Q: What does r2SCAN+rVV10 give for a surface O atom (bonded to 3 Hf, and to Ta of the adsorbate; 1.2 Å below the adsorbate-free surface's top heavy atom) beside intact adsorbed TaF5 on OH-terminated m-HfO2(-111) (terminal OH: 2.3 nm⁻², bridging OH: 2.3 nm⁻²) (coverage = 0.76/nm2) (remark: partly dissociated, with a bond stretched by over 18%; a bond of the surface opens)?
A: The length of the shortest oxygen–hafnium bond is 2.23 angstrom, the longest O–Hf bond length is 2.35 angstrom and the d(O–Ta_ads) is 2.03 angstrom.